| Compound | Symmetry | Case | Theory | WF [eV] |
|---|---|---|---|---|
| Ga₈Sn | I4/mmm | (100) face, d_slab = 8.7 Å | DFT (r2SCAN) | 4.3 |
| Nb₂Ni₃Si | P6₃/mmc | (101̄0) face, d_slab = 4.2 Å | hybrid DFT (HSE06) | 3.9 |
| BaAuGe | P6̄m2 | (112̄0) face, d_slab = 11.1 Å | DFT (r2SCAN) | 3.2 |
| In2BP3 | I-4m2 | (100) surface, 7.5 Å film | DFT-LDA | 4.8 |